{"formula": "MgS3Sb", "case": "2D form", "xc": "PBE", "electron affinity [eV]": 4.88}